Calculated properties

r2SCAN+rVV10 predicts that the reaction O-H* + MoO2Cl2 → O-MoO2Cl* + HCl at a full inhibitor layer of 3-hexyne (bound by hexyne + H* → C6H11*; 2.7 per nm²), less one molecule per cell, on amorphous WO3 with 4.1 OH/nm² (model of the native oxide on W) (1.46 nm² cell) (remark: one patch of a glass that a learned potential made) has a reacting H-Cl distance at the transition state of 1.46 Å, a reacting Mo-O distance at the transition state of 1.94 Å, a reacting O-H distance at the transition state of 1.29 Å and a reacting Mo-Cl distance at the transition state of 2.89 Å.
r2SCAN+rVV10 gives the reaction O-H* + MoCl5 → O-MoCl4* + HCl at a full inhibitor layer of phenylphosphonic acid (bound by PhPO3H2 + OH* → PC6H6O3* + H2O; 3.6 per nm²), less one molecule per cell, on amorphous Al2O3 surface with an OH density of 7.2 nm⁻² (1.11 nm² cell) (remark: one patch of a glass that a learned potential made; the slab has a lower form) a reacting H-Cl distance at the transition state of 1.57 Å, a reacting Mo-O distance at the transition state of 2.19 Å, a reacting O-H distance at the transition state of 1.18 Å and a reacting Mo-Cl distance at the transition state of 2.83 Å.
r2SCAN+rVV10 predicts that the reaction O-H* + HfCl4 → O-HfCl3* + HCl at a full inhibitor layer of methanethiol (bound by MeSH + OH* → CH3S* + H2O; 3.3 per nm²) on amorphous HfO2 with 6.7 OH per nm² (1.19 nm² cell) (remark: one patch of a glass that a learned potential made) has a reacting H-Cl distance at the transition state of 2.12 Å, a reacting Hf-O distance at the transition state of 2.91 Å, a reacting O-H distance at the transition state of 0.98 Å and a reacting Hf-Cl distance at the transition state of 2.44 Å.
r2SCAN+rVV10 gives the reaction [C2H4S2]H* + HfCl4 → [C2H4S2]HfCl3* + HCl at a full inhibitor layer of 1,2-ethanedithiol (bound by ethanedithiol → C2H5S2* + ½ H2; 6.1 per nm²) on clean Cu(111) (1.48 nm² cell) (remark: an unconfirmed saddle) a reacting H-Cl distance at the transition state of 1.36 Å, a reacting Hf-S distance at the transition state of 2.52 Å, a reacting S-H distance at the transition state of 1.99 Å and a reacting Hf-Cl distance at the transition state of 3.09 Å.